Calculated properties

formula	symmetry	system	method	remark	result
monoclinic Ti2Mo3Si4	P2_1/c	As_Si (next to 4 Mo, 1 Si and 4 Ti), substituted fraction x = 1/16	HSE06	-	near-Fermi-level density of states (DOS, window half-width ≈ 0.4 eV) 0.501 states/eV per atom
monoclinic Ba4AuAg2	C2/m	(010) face, 12.0 Å slab	r2SCAN	-	E_vac − EF 2.4 eV
hcp nickel	-	(10-11) face, 7.5 Å slab	TASK	-	near-Fermi-level density of states (DOS, window half-width ≈ 0.2 eV) 1.695 states/eV per atom; DOS spin polarization near EF -85.07 %; largest local magnetic moment (spin contribution) 0.847 μB
hexagonal NaFeH3	P6_3/mmc	-	r2SCAN+SOC	doubtful: the cell's symmetry or starting geometry may have kept it from a lower structure	near-Fermi-level density of states (DOS, window half-width ≈ 0.4 eV) 0.331 states/eV per atom; largest local magnetic moment (spin contribution) 2.165 μB
trigonal Pd2CuIn	P3m1	-	SCAN+rVV10	-	near-Fermi-level density of states (DOS, window half-width ≈ 0.2 eV) 0.441 states/eV per atom; average Fermi velocity 5.830 10⁵ m/s
monoclinic TiSnSe2Te2	P2/m	neutral Sn_Ti, 24-atom supercell, referenced to the pure elements	r2SCAN+D3(BJ)	-	formation energy E_f 2.3 eV
tetragonal LaMnNP	P4/nmm	neutral V_P, 32-atom supercell	PBEsol+DMFT	-	highest long-lived on-site d-electron moment in the paramagnetic (PM) phase 2.051 μB; largest instantaneous d-shell magnetic moment 2.633 μB
triclinic CuCo2As2O8	P-1	(001) face, 18.7 Å slab	r2SCAN+rVV10	-	largest local magnetic moment (spin contribution) 2.634 μB
Pd8SbTe2	C2/m	-	r2SCAN	-	formation energy -0.3 eV per atom
tetragonal Ga2BAs3	I-4m2	(100) face, 3.8 Å slab	HISS	-	theoretical band gap 2.1 eV
monoclinic Mn5Fe2	C2/c	(001) face, 6.2 Å slab	PBEsol	doubtful	net magnetization 0.3 Bohr magnetons per atom
trigonal TiNi2Si6	P-3m1	Hf_Ti, substituted fraction x = 1/4	r2SCAN	-	substitution energy E_sub 0.1 eV
1T-platinum diselenide	-	Y_Pt, substituted fraction x = 1/9	r2SCAN	doubtful: it includes the strain energy of another functional's geometry	substitution energy E_sub -2.8 eV
orthorhombic Sc2InN3	Pmmm	neutral V_N (site 4 of 4), 48-atom supercell	r2SCAN	-	theoretical largest Eg near the Fermi energy 0.523 eV; theoretical E_LUMO − E_HOMO 0.000 eV
orthorhombic PtPd2Al	Fmmm	neutral Pt_Al, 32-atom supercell, referenced to the pure elements	PET-OMAD-S (machine-learned potential)	doubtful	formation energy E_f 2.9 eV
AlB2-type vanadium diboride	-	Cr_V, substituted fraction x = 1/8	HSE06	-	substitution energy E_sub 2.6 eV
monoclinic IrSiTe	P2_1/c	-	PBEsol	-	theoretical Eg (direct) 1.282 eV
tetragonal Ra2TeH2	I4/mmm	-	TPSS	doubtful	harmonic mean of the directional hole effective masses 1.601 m_e
CsPtF6	-	thin film exposing the (11-20) face, approximately 8 Å thick, indexed in the ordered unit cell, with Cl on the outermost F sites	PBEsol	-	E_vac − EF 7.0 eV
Cu2ZnSiS2Se2	C2	-	r2SCAN	-	lattice constant a 12.00 Å; b lattice parameter 5.365 Å; c-axis length 5.375 Å
hexagonal tantalum arsenide	P6_3/mmc	(10-10) face, 14.4 Å slab	r2SCAN+SOC	-	near-Fermi-level density of states (DOS, window half-width ≈ 0.2 eV) 0.518 states/eV per atom
Na2CdSiSe4	I-4	-	rev-vdW-DF2	-	theoretical Eg (direct) 1.993 eV
Y2Se3	Fddd	(001) surface, 12.1 Å film	SG4	-	theoretical band gap 1.6 eV
tetragonal Sr2Ir2GaSi	P4mm	neutral V_Ir, 24-atom supercell	LDA	-	near-Fermi-level density of states (DOS, window half-width ≈ 0.4 eV) 0.490 states/eV per atom
KFeCl3	C2/m	-	PBEsol	-	average distance from Fe to its 4 nearest neighbors 2.252 Å
cubic manganese aluminum	Pm-3m	Mg_Mn, substituted fraction x = 1/16	r2SCAN+rVV10	-	substitution energy E_sub 1.0 eV
orthorhombic Ga2AlSb3	Pmm2	neutral Ga_Sb (site 1 of 4), 24-atom supercell	PBE0	-	theoretical largest Eg near the Fermi energy 0.245 eV; theoretical E_LUMO − E_HOMO 0.000 eV
ilmenite-type magnesium metasilicate	-	Re_Si, substituted fraction x = 1/8	PBEsol	doubtful: differences from other cells or methods may come from unequal k-meshes, smearings or other settings	largest local magnetic moment (spin contribution) 1.595 μB
hexagonal CaVGe3	P6_3/mmc	(11-20) face, 6.1 Å slab	PBEsol	-	surface energy γ 1.4 J m⁻²
rhombohedral InBi2Se4	R-3m	two-dimensional structure, 2-layer-thick film	r2SCAN+D4+SOC	-	near-Fermi-level density of states (DOS, window half-width ≈ 0.2 eV) 0.587 states/eV per atom
orthorhombic ordered Sc0.75Al0.25N	Pmmn	-	HSE06	-	theoretical Eg (direct) 1.361 eV
tetragonal AgZnPS4	I-4	-	PET-OMat-S+D3(BJ) (machine-learned potential)	-	G_Hill 13.97 GPa; modulus of elasticity (Hill average) 37.47 GPa; elastic stiffness c11 53.57 GPa; elastic stiffness c12 24.53 GPa; elastic stiffness c13 37.09 GPa; elastic stiffness c33 53.82 GPa